Mo1 Ta1 W2 [C2/m] by LDA → density of states within about 0.2 eV of the Fermi energy 0.379 states/eV per atom, average Fermi velocity 7.561 10⁵ m/s
As2 Mo1 Ta1 [Imm2] by HSE06 → density of states within about 0.2 eV of the Fermi energy 0.265 states/eV per atom, average Fermi velocity 5.877 10⁵ m/s
RuAl [P42/mmc] by AM05 → density of states within about 0.2 eV of the Fermi energy 1.078 states/eV per atom
Pt1 S3 Te1 Ti1 [P3m1] by HSE06 → density of states within about 0.2 eV of the Fermi energy 0.156 states/eV per atom
Al2 W3 [P4/mbm], lattice fixed to that of Ta3Al2 by HSE06 → density of states within about 0.2 eV of the Fermi energy 0.568 states/eV per atom
PtPd [I41/amd] by r²SCAN → density of states within about 0.2 eV of the Fermi energy 1.856 states/eV per atom, average Fermi velocity 2.884 10⁵ m/s, unscreened plasma energy averaged over polarisation directions 6.347 eV, ω_p (basal plane) 6.706 eV, intraband plasma energy for polarisation parallel to the c axis 5.559 eV, direction-averaged resistivity scaling figure of merit (ρ_0λ) 4.962 10⁻¹⁶ Ω m²
Ag1 Pt2 Y2 [Immm], lattice fixed to that of Y2Pt2Cu by r2SCAN+rVV10 (remark: doubtful: the average over energy may be far from the value at the Fermi level itself, and can even change the other way) → density of states within about 0.2 eV of the Fermi energy 0.529 states/eV per atom
ScPdAuSn [F-43m], on the lattice of ScPdCuSn by HSE06 → density of states within about 0.2 eV of the Fermi energy 0.269 states/eV per atom, average Fermi velocity 7.906 10⁵ m/s
Cr1 Rh4 [I4/m], under uniaxial strain of +1% in the [100] direction, other dimensions fixed by MGGAC → density of states within about 0.2 eV of the Fermi energy 0.972 states/eV per atom, spin polarisation of the electronic states near the Fermi level 23.33 %, largest local spin magnetic moment μ_spin 3.099 μB
hcp Ti, (10-10) in-plane biaxial strain of +2.4%, no out-of-plane cell relaxation by HSE06 → density of states within about 0.2 eV of the Fermi energy 0.607 states/eV per atom, average Fermi velocity 3.977 10⁵ m/s, energy relative to the unstrained structure 17.78 meV atom⁻¹, mean biaxial stress (tension positive) 6.600 GPa
As1 In2 N1 [P4/mmm], at 8 GPa by PBEsol → density of states within about 0.2 eV of the Fermi energy 0.391 states/eV per atom, average Fermi velocity 5.699 10⁵ m/s
Ir2 Pd1 Si2 [P4/mbm] by HSE06 → density of states within about 0.2 eV of the Fermi energy 0.251 states/eV per atom
Hg4 S1 Te3 [R3m], lattice fixed to that of Cd4STe3 by optPBE-vdW → density of states within about 0.2 eV of the Fermi energy 0.070 states/eV per atom
Al2 As1 P1 [R-3m], (0001) in-plane biaxial strain of +2.4%, no out-of-plane cell relaxation by HSE06 → density of states within about 0.2 eV of the Fermi energy 0.262 states/eV per atom, energy relative to the unstrained structure 14.21 meV atom⁻¹, mean biaxial stress (tension positive) 5.200 GPa
NbIr3 [Pm-3m] by LDA → density of states within about 0.2 eV of the Fermi energy 0.390 states/eV per atom, average Fermi velocity 6.276 10⁵ m/s
Hf5 W1 [P4/mmm] by GAM → density of states within about 0.2 eV of the Fermi energy 1.516 states/eV per atom, G_Hill 54.57 GPa, Hill Young's modulus E_H 142.3 GPa, stiffness matrix element C11 192.1 GPa, stiffness matrix element C12 78.62 GPa, stiffness matrix element C13 104.6 GPa